Simulation summary

Compound; Space group; Case; Method; Remark; Result
hexagonal lanthana; P-3m1, no. 164; chromium on the lanthanum site, in its lowest form at each charge; hybrid DFT (HSE06); "the supercell may bias an open shell's anisotropy; a charge isn't stable at this strain; not checked against measurements"; ε(+1/0) − E_VBM at +2% biaxial (001) strain 2.771 eV
Si2N2O; Cmc21; O on N's site next to a vacancy of Si, in its lowest form at each charge; hybrid DFT (HSE06); "the supercell may bias an open shell's anisotropy; it may have changed its form; not checked against measurements"; ε(0/-1) − E_VBM at +2% biaxial (001) strain 1.817 eV
4H-silicon carbide; -; gold on the silicon site, in its lowest form at each charge; hybrid DFT (HSE06); "it may have changed its form; not checked against measurements"; ε(+1/0) − E_VBM at +2% biaxial (001) strain 0.448 eV
IGZO (InGaZnO₄); P2/m, no. 10; hydrogen interstitial neighboring a native oxygen interstitial, with its cations ordered, in its lowest form at each charge; hybrid DFT (HSE06); "the pair may not be bound; the supercell may bias an open shell's anisotropy; it may have changed its form; not checked against measurements"; ε(+2/+1) − E_VBM at +2% biaxial (001) strain 0.246 eV
β-Ga2O3; C2/m; Ti on Ga's site next to interstitial O, in its lowest form at each charge; hybrid DFT (HSE06); "the pair may not be bound; the supercell may bias an open shell's anisotropy; it may have changed its form; not checked against measurements"; ε(+2/+1) − E_VBM at +2% biaxial (001) strain 0.596 eV
α-quartz SiO2; P3221; Cd on Si's site, in its lowest form at each charge; hybrid DFT (HSE06); "a doubtful state; the supercell may bias an open shell's anisotropy; depends on the cell's size; it may have changed its form; not checked against measurements"; ε(0/-1) − E_VBM at +2% biaxial (001) strain 2.058 eV
ordered Hf₀.₅Zr₀.₅O₂; Pc, no. 7; carbon on the oxygen site neighboring silicon on the hafnium site, an ordered alloy, in its lowest form at each charge; hybrid DFT (HSE06); "the supercell may bias an open shell's anisotropy; its two charges lie on unlike sites or axes; it may have changed its form; a charge isn't stable at this strain; not checked against measurements"; ε(+2/+1) − E_VBM at +2% biaxial (001) strain 3.453 eV
CuAu-I ordered InGaAs2; P-4m2; vacancy of In next to interstitial H, an ordered alloy, in its lowest form at each charge; hybrid DFT (HSE06); "it may have changed its form; not checked against measurements"; ε(0/-1) − E_VBM at +2% biaxial (001) strain 0.230 eV